Calculations on the reaction Si-H* + HfCp(NMe2)3 → Si-Hf(NMe2)3* + CpH (HfCp(NMe2)3 = (cyclopentadienyl)tris(dimethylamido)hafnium) on Si(110) at 1 ML H coverage (one H on every top-layer Si) (surface cell area 1.25 nm²) with r2SCAN+rVV10 (remark: not checked against measurements; the gaseous product is hardly bound there) yield a ΔE_r for forming the adsorbed products from the non-interacting reactants of 1.59 eV.
Calculations on the reaction C3H9Si* + HNMe2 → C5H15NSi + H* (HNMe2 = dimethylamine) at a full inhibitor layer of (dimethylamino)trimethylsilane (bound by SiMe3(NMe2) + H* → SiC3H9* + C2H7N; 0.7 per nm²) on SiOCH model surface of methylated a-SiO2 (2.8 Si-CH3/nm², 1.4 OH/nm²) (surface cell area 1.45 nm²) with HSE06-D3(BJ)//r2SCAN+rVV10 (remark: r2SCAN+rVV10 missed its lab check on layers' densities and losses; one patch of a glass that a learned potential made; the slab may have a lower form) yield a ΔE_r for forming the adsorbed products from the non-interacting reactants of 0.29 eV, a reaction energy from the separated reactants to the separated products of 1.11 eV and a desorption energy E_des of the gas-phase product of 0.82 eV.
With transition-state theory on optB88-vdW//r2SCAN+rVV10, we obtain for the reaction RuO4 → RuO3* + O* on W(110)-(2×1)-O (0.5 ML, threefold hollow sites) (lateral cell area 1.13 nm², under 10 Pa of gas) (remark: r2SCAN+rVV10 missed its lab check on sticking probabilities; a bond of the adsorbed molecule is much longer than in the gas; a higher saddle may lie on the way; a lower path may exist; includes a rearrangement of the surface; other bonds change too) an activation energy for reaction out of the adsorbed state from the Arrhenius equation at 250 °C of 0.26 eV, a log10 of the rate constant from the adsorbed state in s⁻¹ at 250 °C of 10.6 and a log10 of the gross forward rate per site in s⁻¹ at 250 °C, not corrected for the reverse reaction of 4.3.
With transition-state theory on r2SCAN+rVV10, we obtain for MoO2Cl2 adsorbed on a full inhibitor layer of aniline (bound by aniline + OH* → C6H6N* + H2O; 3.3 per nm²) on hydroxylated h-La2O3(0001) with 10.0 OH nm⁻² (lateral cell area 1.20 nm², under 10 Pa of gas) (remark: not checked against measurements; the slab has a lower form; the surface has many forms, and lower ones may exist; with estimated vibrations) a log10(equilibrium coverage) of the molecularly adsorbed species at 400 °C, as a fraction of sites and with reactions neglected of -7.3.
With RPBE//r2SCAN+rVV10, we obtain for the reaction Mn(iPr-amd)2 → Mn(iPr-amd)* + iPr-amd* (Mn(iPr-amd)2 = bis(N,N'-diisopropylacetamidinato)manganese) on bare Cu(111) (1.48 nm² cell) (remark: not checked against measurements) a ΔE_r for forming the adsorbed products from the non-interacting reactants of 1.14 eV.
Calculations on the reaction Ru(dmpd)* + H2 → RuH(dmpd)* + H* (with that H on an atom that held the fragment) on amorphous Ta2O5 with 4.7 OH·nm⁻² following the surface reaction O-H* + Ru(dmpd)2 → O-Ru(dmpd)* + Hdmpd (lateral cell area 1.27 nm², under 10 Pa of gas) with transition-state theory on r2SCAN+rVV10 (remark: not checked against measurements; a lower path may exist; an unconfirmed saddle; one patch of a glass that a learned potential made; the adsorbed and transition states count from slightly different forms of the surface; the precursor's own reaction is doubtful; the slab has a lower form; with estimated vibrations) yield a log₁₀ of the Arrhenius prefactor for the surface reaction starting from the adsorbed state, in s⁻¹, at 250 °C of 12.5 and a log10 of the rate constant from the adsorbed state in s⁻¹ at 250 °C of 1.7.
Calculations on the reaction O-H* + MoCl5 → O-MoCl4* + HCl at a full inhibitor layer of (dimethylamino)trimethylsilane (bound by SiMe3(NMe2) + H* → SiC3H9* + C2H7N; 2.3 per nm²) on hydroxylated rutile SnO2(110), with 4.7 terminal OH and 4.7 bridging OH per nm² (1.29 nm² cell) with rev-vdW-DF2//r2SCAN+rVV10 (remark: not checked against measurements; a higher saddle may lie on the way; from a constrained structure, not a true saddle; sensitive to the slab's thickness) yield an energy of the transition state with respect to the separated reactants of 1.90 eV, an activation barrier from the adsorbed state of 2.23 eV and a shift of the transition-state energy by the inhibitor, inhibited less uninhibited surface, each at its best site of 2.81 eV.
Calculations on the reaction O-H* + MoCl5 → O-MoCl4* + HCl at a full inhibitor layer of FC6H4NH2 (bound by FC6H4NH2 + OH* → C6H5NF* + H2O; 3.6 per nm²), less one molecule per cell, on amorphous Al2O3 film surface with an areal OH density of 7.2/nm² (surface cell area 1.11 nm²) with r2SCAN+rVV10 (remark: not checked against measurements; one patch of a glass that a learned potential made; the slab has a lower form) yield an energy of the transition state with respect to the separated reactants of -0.34 eV, an activation barrier from the adsorbed state of 1.21 eV and a shift of the transition-state energy by the inhibitor, inhibited less uninhibited surface, each at its best site of 0.97 eV.
Calculations on the reaction O-H* + HfCl4 → O-HfCl3* + HCl at a full inhibitor layer of pivalic acid (bound by tBuCOOH + OH* → C5H9O2* + H2O; 3.3 per nm²), less one molecule per cell, on amorphous HfO2 film surface with an areal OH density of 6.7/nm² (lateral cell area 1.19 nm², under 10 Pa of gas) with transition-state theory on r2SCAN+rVV10 (remark: not checked against measurements; from a constrained structure, not a true saddle; one patch of a glass that a learned potential made; with estimated vibrations) yield a log₁₀ of the Arrhenius prefactor for the surface reaction starting from the adsorbed state, in s⁻¹, at 250 °C of 13.1.
Calculations on tetrakis(dimethylamido)hafnium adsorbed on pristine tetragonal W2N(001) adopting the β-Mo2N structure (surface cell area 1.46 nm²) with r2SCAN+rVV10 (remark: the slab has a lower form) yield a difference in cell dipole moment, after minus before adsorption (positive if its positive end points outward) of 0.68 e Å, a work function change ΔΦ on adsorption of -0.87 eV, a ZPE correction to E_ads of 0.12 eV and a molar entropy of adsorption (harmonic) at 250 °C and 1 bar of -321 J/(mol K).
With transition-state theory on r2SCAN+rVV10, we obtain for the reaction C4H7O2* → C3H7* + CO2 at a full inhibitor layer of butanoic acid (bound by nPrCOOH → C4H7O2* + ½ H2; 5.6 per nm²) on TiN(100) (clean surface) (surface cell area 1.78 nm²) (remark: this method missed its lab check on layers' densities and losses; a higher saddle may lie on the way; with estimated vibrations) an Arrhenius E_a,fwd at 250 °C of 3.14 eV, a log10 of the forward Arrhenius prefactor in s⁻¹ at 250 °C of 13.3, a log10[k₊ (s⁻¹)] for the forward reaction at 250 °C of -16.9 and a log10 k_r (reverse reaction, k_r in s⁻¹) at 250 °C of 6.0.
With transition-state theory on rev-vdW-DF2//r2SCAN+rVV10, we obtain for (1,3-cyclohexadiene)(p-cymene)ruthenium adsorbed on wurtzite-type CoO(0001) surface with a bridging OH coverage of 5.7 nm⁻² (model of the native oxide of Co) (surface cell area 1.40 nm²) (remark: not checked against measurements; this method nearly closes the oxide's gap) an Arrhenius parameter E_a of molecular desorption at 250 °C of 0.86 eV, a log10(k_des/s⁻¹) for molecular desorption at 150 °C of 8.5, a log10(k_des/s⁻¹) for molecular desorption at 250 °C of 10.5, a log10(k_des/s⁻¹) for molecular desorption at 350 °C of 11.8 and a log10(k_des/s⁻¹) for molecular desorption at 450 °C of 12.7.
With optB88-vdW//r2SCAN+rVV10, we obtain for a full inhibitor layer of aniline (bound by aniline → C6H6N* + H*) on pristine Si–Co–Si trilayer-terminated CoSi2(111) (supercell area 1.10 nm², surface density 3.6 molecules per nm²) (remark: r2SCAN+rVV10 missed its lab check on layers' densities and losses) an average ΔE of reaction per molecule of -1.40 eV.
With transition-state theory on r2SCAN+rVV10, we obtain for bis(ethylcyclopentadienyl)ruthenium adsorbed on a full inhibitor layer of acetic acid (bound by AcOH + OH* → C2H3O2* + H2O; 3.8 per nm²), less one molecule per cell, on disordered RuO2 layer on Ru(0001), with 3.8 OH per nm² (a model of ruthenium's native oxide) (1.57 nm² cell, gas at 10 Pa) (remark: not checked against measurements; a better pose may have been missed; one patch of a glass that a learned potential made; the reference layer relaxed to a lower form; with estimated vibrations) a log10(equilibrium coverage) of the molecularly adsorbed species at 250 °C, as a fraction of sites and with reactions neglected of -5.6.
With r2SCAN+rVV10, we obtain for the reaction O-[C5H13O2Si]* + MoCl5 → O-MoCl4* + [C5H13O2Si]Cl* at a full inhibitor layer of trimethoxy(propyl)silane (bound by Si(nPr)(OMe)3 + H* → SiC5H13O2* + CH4O; 2.3 per nm²), less one molecule per cell, on hydroxylated (-111) surface of monoclinic ZrO2, with 4.5 bridging OH groups per nm² (surface cell area 1.33 nm²) (remark: not checked against measurements; an unconfirmed saddle; other bonds change too) an energy of the transition state with respect to the separated reactants of -0.78 eV and an activation barrier from the adsorbed state of 0.83 eV.
With RPBE//r2SCAN+rVV10, we obtain for the reaction HfCp(NMe2)3 → Hf(C5H5)(NMe2)2* + NMe2* (HfCp(NMe2)3 = (cyclopentadienyl)tris(dimethylamido)hafnium) on Ru(0001)-(2×2)-O (0.25 ML, hcp sites) (surface cell area 1.01 nm²) (remark: r2SCAN+rVV10 missed its lab check on barriers; crowded by its periodic images) an energy of the transition state with respect to the separated reactants of 2.12 eV.
With rev-vdW-DF2//r2SCAN+rVV10, we obtain for the reaction C5H7O2* + H2O → Hacac + OH* at a full inhibitor layer of acetylacetone (enol) (bound by Hacac → C5H7O2* + ½ H2; 2.7 per nm²) on clean (0001) facet of Co (surface cell area 1.47 nm²) (remark: r2SCAN+rVV10 missed its lab check on layers' densities and losses) a ΔE_r for forming the adsorbed products from the non-interacting reactants of 0.36 eV, a reaction energy from the separated reactants to the separated products of 0.72 eV and a desorption energy E_des of the gas-phase product of 0.35 eV.
With rev-vdW-DF2//r2SCAN+rVV10, we obtain for H2 adsorbed on β-Si3N4(0001) with 6.0 OH and 6.0 NH per nm², carrying the product of O-H* + Ru(EtCp)(dmpd) → O-Ru(EtCp)* + Hdmpd (1.50 nm² cell) (remark: not checked against measurements; includes a rearrangement of the surface; the reference surface relaxed to a lower form; the slab has a lower form) a molecular adsorption energy (negative if bound) of -0.54 eV.
With r2SCAN+rVV10, we obtain for tetrakis(dimethylamido)hafnium adsorbed on bare NiSi(010), in the setting Pnma, whose b is the shortest axis (1.13 nm² cell) (remark: crowded by its periodic images; the slab has a lower form) a closest approach of the molecule's N to any surface Si atom of 1.86 Å, a closest approach of the molecule's Hf to any surface Si atom of 2.97 Å, a maximum Hf-N bond strain in the molecule on adsorption of 17 % and a net Bader charge on the adsorbed molecule of -0.39 e.
Calculations on H2 adsorbed on Cu2O(100) with 5.6 bridging OH per nm² (a model of copper's native oxide), carrying the product of O-H* + Mo(NtBu)2(NMe2)2 → O-Mo(NtBu)2(NMe2)* + HNMe2 (lateral cell area 1.43 nm², under 10 Pa of gas) with transition-state theory on optB88-vdW//r2SCAN+rVV10 (remark: not checked against measurements) yield a log10(equilibrium coverage) of the molecularly adsorbed species at 250 °C, as a fraction of sites and with reactions neglected of -7.7.
Calculations on the reaction Si-H* + SiH3Cl → Si-Cl* + SiH4 on Si0.5Ge0.5(100)-(2×1), with one H on each dimer atom (1.22 nm² cell) with ωB97M-V//r2SCAN+rVV10 (remark: r2SCAN+rVV10 missed its lab check on barriers; one random arrangement of the alloy) yield an activation barrier from the adsorbed state of 1.86 eV and an energy of the transition state with respect to the separated reactants of 1.51 eV.
With r2SCAN+rVV10, we obtain for the reaction RuCpEt(CO)2 → RuC9H10O2* (in which its C bonds to the surface's N; RuCpEt(CO)2 = dicarbonyl(cyclopentadienyl)(ethyl)ruthenium) on distorted bare cubic TaN(100) surface (surface cell area 1.54 nm²) (remark: not checked against measurements; a structure isn't fully relaxed; the ideal slab's distortion is peculiar to this cell) an adsorbed-product state energy with respect to the isolated reactants (with annealing of the surface) of -2.90 eV.
Calculations on the reaction O-H* + TiCl4 → O-TiCl3* + HCl at a full inhibitor layer of acetylacetone (enol) (bound by Hacac + OH* → C5H7O2* + H2O; 2.0 per nm²), less one molecule per cell, on amorphous TiO2 film surface with an areal OH density of 4.1/nm² (lateral cell area 1.46 nm², under 10 Pa of gas) with transition-state theory on r2SCAN+rVV10 (remark: not checked against measurements; one patch of a glass that a learned potential made; with estimated vibrations) yield an activation energy for reaction out of the adsorbed state from the Arrhenius equation at 250 °C of 0.59 eV, a log₁₀ of the Arrhenius prefactor for the surface reaction starting from the adsorbed state, in s⁻¹, at 250 °C of 13.1, a log10 of the rate constant from the adsorbed state in s⁻¹ at 250 °C of 7.4, a log10 k_r (reverse reaction, k_r in s⁻¹) at 250 °C of 9.3, an Arrhenius-form activation energy for release of the gaseous product from the surface at 250 °C of 0.28 eV and a log10 of the product desorption prefactor in s⁻¹ (250 °C) of 15.2.
Calculations on MoF6 adsorbed on a full inhibitor layer of ethanol (bound by EtOH → C2H5O* + ½ H2; 5.9 per nm²), less one molecule per cell, on clean (110) facet of Mo (surface cell area 1.54 nm²) with rev-vdW-DF2//r2SCAN+rVV10 (remark: not checked against measurements; the inhibitors move aside, over an unknown barrier; the reference layer relaxed to a lower form) yield a molecular adsorption energy (negative if bound) of -2.99 eV.